Calculated properties

When B2Te2O9 [Pnnn] is calculated with HSE, the calculated band gap is 3.8 eV. We ran r²SCAN on the SrNi2Ge(10-14) surface [R-3m] (no spin) and found that its work function is 3.4 eV. When Mo2Tc5Ge2 [I4/mmm] is calculated with r²SCAN, the shear modulus is 107 GPa and the Young's modulus is 284 GPa. When Sc2GeSi [Amm2] is calculated with r2SCAN+rVV10, the volume is 18 Å³/atom.